{"formula": "Co4NiRhIr2", "sg": "P4/mmm", "xc": "r2SCAN", "minimum Co–Ir interatomic distance [Å]": 2.56, "minimum Co–Ni interatomic distance [Å]": 2.56, "minimum Co–Rh interatomic distance [Å]": 2.61}
{"formula": "Zr3Ru2Rh", "sg": "#123", "xc": "r2SCAN", "absorptive part of the interband relative permittivity at 3 eV": 16, "absorptive part of the interband relative permittivity at 5 eV": 13}
{"formula": "CdMnIn2Cl6", "sg": "#148", "xc": "r2SCAN+U+rVV10", "mean atomic spin moment of manganese including its induced spin density [μB]": 5}
{"formula": "BiCoF6", "sg": "#2", "xc": "r2SCAN+U", "total magnetic moment per atom [μB per atom]": 0.00}